Simulation summary

Task: estimate the r2SCAN result for interstitial C in Cu7Ag [Fm-3m].
Answer: volume that one added C atom takes up 8.6 Å³ and change of the cell's net moment with one C atom added 0.00 μB

Q: What does r2SCAN give for C in an interstitial position (Cᵢ) in rutile titanium dioxide [P4₂/mnm, #136]?
A: The volume that one added C atom takes up is 15.4 Å³ and the change of the cell's net moment with one C atom added is 1.38 μB.

Q: What does r2SCAN+rVV10 give for interstitial C in HgCdTe2 [R3m]?
A: The volume that one added C atom takes up is -1.3 Å³ and the change of the cell's net moment with one C atom added is 0.00 μB.

Q: What does r2SCAN give for C in an interstitial position (Cᵢ) in arsenopyrite-type iridium pernitride?
A: The volume that one added C atom takes up is 11.3 Å³ and the change of the cell's net moment with one C atom added is 0.00 μB.